At the DD-RSH-CAM level, Hf replacing Y (Hf_Y) in yttrium carbodiimide (space group C2/m, no. 12) shows a (+/-) level relative to the valence band maximum of 4.15 eV and a (+/-) level's depth below the conduction band minimum of 0.39 eV.
At the r2SCAN with HSE06 band edges level, Li replacing Cd (Li_Cd) in brannerite cadmium metavanadate (remark: further charges may be stable) shows a (+/-) level relative to the valence band maximum of 0.90 eV and a (+/-) level's depth below the conduction band minimum of 2.79 eV.
At the r2SCAN+rVV10 with HSE06 band edges level, Ag vacancy in AgScP2Se6 (space group P-31c) (remark: From another starting structure this defect rearranged the whole cell, so a lower form exists, its energies are upper limits, and its levels may be wrong) shows a (0/-) level relative to the valence band maximum of 0.13 eV and a (0/-) level's depth below the conduction band minimum of 2.26 eV.
At the r2SCAN+rVV10 with HSE06 band edges level, F replacing Se (F_Se) in BiSe₃Si (space group R3̄, no. 148) (remark: further charges may be stable) shows a (+/-) level relative to the valence band maximum of 0.55 eV and a (+/-) level's depth below the conduction band minimum of 0.75 eV.
According to r2SCAN with HSE06 band edges, F replacing S (F_S) in Ag₂HgS₄Si (space group I4̄2m, no. 121) has a (+/-) level relative to the valence band maximum of 1.12 eV and a (+/-) level's depth below the conduction band minimum of 0.41 eV.
According to r2SCAN with HSE06 band edges, K vacancy in K2LiAlH6 (space group R-3m) (site 6c at 0 0 0.29) (remark: further charges may be stable) has a (0/-) level relative to the valence band maximum of 0.61 eV and a (0/-) level's depth below the conduction band minimum of 3.08 eV.
At the DD-RSH-CAM level, interstitial H in Cd4TeSe3 (space group Pmm2) shows a (+/-) level relative to the valence band maximum of 1.58 eV and a (+/-) level's depth below the conduction band minimum of 0.12 eV.
At the r2SCAN level, a Be–N defect pair (Be_Ga–N_O) in β-gallium(III) oxide (remark: Be_Ga–N_O(+4) has rearranged away from the named sites; Be_Ga–N_O(+4) may not be converged; the host may rearrange around Be_Ga–N_O(+3); the host may rearrange around Be_Ga–N_O(+4)) shows a (4+/3+) level relative to the valence band maximum of 0.34 eV.
At the r2SCAN+rVV10 with HSE06 band edges level, O replacing S (O_S) in antimony sulfide (space group C2/m, no. 12) (atomic position 4i: 0.29, 0, 0.37) (remark: further charges may be stable) shows a (0/2-) level relative to the valence band maximum of 1.32 eV and a (0/2-) level's depth below the conduction band minimum of 0.29 eV.
At the r2SCAN with HSE06 band edges level, an O vacancy defect (Vac_O) in CN₂O₂Sm₂ (space group P3̄m1, no. 164) (remark: further charges may be stable; 4f levels left out) shows a (2+/+) level relative to the valence band maximum of 2.63 eV, a (2+/+) level's depth below the conduction band minimum of 2.42 eV, a (+/0) level relative to the valence band maximum of 3.54 eV, a (+/0) level's depth below the conduction band minimum of 1.51 eV, a (0/-) level relative to the valence band maximum of 4.64 eV and a (0/-) level's depth below the conduction band minimum of 0.41 eV.
At the r2SCAN with HSE06 band edges level, S vacancy in perovskite SrHfS3 (space group Pnma) (site 4c at 0.48 0.25 0.59) (remark: further charges may be stable) shows a (2+/+) level relative to the valence band maximum of 2.31 eV, a (2+/+) level's depth below the conduction band minimum of 0.02 eV, a (+/0) level relative to the valence band maximum of 2.32 eV and a (+/0) level's depth below the conduction band minimum of 0.00 eV.
At the HSE06 level, an interstitial H atom (Hᵢ) in B₂K₂O₆Zr (space group R3̄m, no. 166) shows a (+/-) level relative to the valence band maximum of 3.40 eV and a (+/-) level's depth below the conduction band minimum of 1.90 eV.